DFT results

WTe<sub>2</sub> (space group R3m)
functional: rVV10
lowest optical phonon at the zone centre (negative if imaginary): 115.2 cm⁻¹

CdZnAsCl (space group R3m)
functional: PBEsol+D3(BJ)
lowest optical phonon at the zone centre (negative if imaginary): -36.38 cm⁻¹

ordered Cd<sub>0.25</sub>Zn<sub>0.75</sub>S<sub>0.75</sub>Se<sub>0.25</sub> (space group Pm)
functional: PET-MAD-S 1.6 (machine-learned potential)
lowest optical phonon at the zone centre (negative if imaginary): 49.57 cm⁻¹

beta-quartz SiO<sub>2</sub>, -0.5% uniaxial strain along [0001]
functional: Vashishta (force field)
lowest optical phonon at the zone centre (negative if imaginary): -102.4 cm⁻¹

LiBiO<sub>3</sub> (space group R-3c)
functional: PBEsol
lowest optical phonon at the zone centre (negative if imaginary): -171.1 cm⁻¹

MnBr<sub>2</sub>, 2D slab, +1.5% biaxial strain in its plane
functional: PBEsol
lowest optical phonon at the zone centre (negative if imaginary): 85.94 cm⁻¹

FeVO<sub>4</sub> (space group Cmmm)
functional: MACE-MPA-0 (machine-learned potential)
lowest optical phonon at the zone centre (negative if imaginary): -259.3 cm⁻¹

YAlN2 (space group P4/mmm)
functional: PW91
lowest optical phonon at the zone centre (negative if imaginary): -308.5 cm⁻¹

K<sub>2</sub>LiAs (space group P6<sub>3</sub>/mmc)
functional: PBEsol
lowest optical phonon at the zone centre (negative if imaginary): 54.67 cm⁻¹

tetragonal LaC<sub>2</sub> (space group I4/mmm), -0.8% uniaxial strain along [001]
functional: WC
lowest optical phonon at the zone centre (negative if imaginary): 293.8 cm⁻¹

Mg<sub>3</sub>Na<sub>2</sub>P<sub>2</sub>S (space group P4/mmm), -0.8% biaxial strain in the (001) plane
functional: PBEsol
lowest optical phonon at the zone centre (negative if imaginary): 91.16 cm⁻¹

beta-Si<sub>3</sub>N<sub>4</sub>, at 5 GPa
functional: PBEsol
lowest optical phonon at the zone centre (negative if imaginary): 169.9 cm⁻¹

ScSbSeTe<sub>2</sub>, 2D slab, +2.4% biaxial strain in its plane
functional: PBE
lowest optical phonon at the zone centre (negative if imaginary): 42.42 cm⁻¹

CdPtInPb (space group F-43m)
functional: PET-OMat-S (machine-learned potential)
lowest optical phonon at the zone centre (negative if imaginary): 13.68 cm⁻¹

YGaN2 (space group R-3m), on the lattice of YInN2
functional: PBEsol
lowest optical phonon at the zone centre (negative if imaginary): -74.77 cm⁻¹

La3V3Tl2C2 (space group P-4m2)
functional: PET-OMat-S (machine-learned potential)
lowest optical phonon at the zone centre (negative if imaginary): -63.20 cm⁻¹

TeMoO<sub>6</sub> (space group P4mm), on the lattice of WMoO6
functional: SevenNet-l3i5 (machine-learned potential)
lowest optical phonon at the zone centre (negative if imaginary): -119.0 cm⁻¹

cubic Co<sub>3</sub>O<sub>4</sub>
functional: CHGNet 0.3.0 (machine-learned potential)
lowest optical phonon at the zone centre (negative if imaginary): 121.1 cm⁻¹

Eu<sub>3</sub>CdO<sub>4</sub> (space group Pm-3m)
functional: MACE-MPA-0 (machine-learned potential)
lowest optical phonon at the zone centre (negative if imaginary): 85.14 cm⁻¹

Sr<sub>2</sub>SbH (space group P4/mmm), on the lattice of Sr2SbF
functional: PBEsol
lowest optical phonon at the zone centre (negative if imaginary): 43.75 cm⁻¹

WMo<sub>2</sub> (space group Fmmm), +1.5% biaxial strain in the (001) plane
functional: EAM (force field)
lowest optical phonon at the zone centre (negative if imaginary): 129.1 cm⁻¹

2H-WSe<sub>2</sub>, +1.6% uniaxial strain along [1-100], other dimensions held
functional: MACE-MPA-0+D3(BJ) (machine-learned potential)
lowest optical phonon at the zone centre (negative if imaginary): 20.20 cm⁻¹

ordered Sn<sub>0.2</sub>Si<sub>0.8</sub>C (space group P3m1), -1.2% biaxial strain in the (0001) plane
functional: PBE
lowest optical phonon at the zone centre (negative if imaginary): 101.6 cm⁻¹

SnSb<sub>7</sub> (space group R3m)
functional: MACE-MPA-0 (machine-learned potential)
lowest optical phonon at the zone centre (negative if imaginary): 43.81 cm⁻¹

B<sub>4</sub>P<sub>2</sub>AsSb (space group Pmm2), +1% uniaxial strain along [001]
functional: MACE-MPA-0 (machine-learned potential)
lowest optical phonon at the zone centre (negative if imaginary): 105.5 cm⁻¹

half-Heusler ZrNiSn (space group F-43m), +2% biaxial strain in the (001) plane
functional: PET-MAD-S 1.6 (machine-learned potential)
lowest optical phonon at the zone centre (negative if imaginary): 178.6 cm⁻¹

ordered Zn<sub>0.75</sub>Cd<sub>0.25</sub>F<sub>2</sub> (space group Pm-3m)
functional: PBE
lowest optical phonon at the zone centre (negative if imaginary): -187.1 cm⁻¹
mean electronic relative permittivity: 2.826
long-wavelength refractive index (mean over directions): 1.681
birefringence (extraordinary less ordinary index): 0.000

ReSeTe, 2D slab
functional: PBEsol
lowest optical phonon at the zone centre (negative if imaginary): 133.6 cm⁻¹

Ga<sub>2</sub>AlPAs<sub>2</sub> (space group I-4m2)
functional: PBEsol
lowest optical phonon at the zone centre (negative if imaginary): 77.84 cm⁻¹

TlCuMnN<sub>2</sub> (space group P-4m2)
functional: PET-OMat-S (machine-learned potential)
lowest optical phonon at the zone centre (negative if imaginary): -35.68 cm⁻¹

CuAu-I ordered In<sub>0.5</sub>Ga<sub>0.5</sub>As (space group P-4m2)
functional: PET-OMAD-S+D3(BJ) (machine-learned potential)
lowest optical phonon at the zone centre (negative if imaginary): 47.27 cm⁻¹

Mo<sub>3</sub>Al (space group Fm-3m)
functional: EAM (force field)
lowest optical phonon at the zone centre (negative if imaginary): 182.0 cm⁻¹